With HSE06, we obtain for NiPd5Si3 (I-4m2) (-1.5% uniaxial strain along [100]) a calculated energy band gap of 0.00 eV.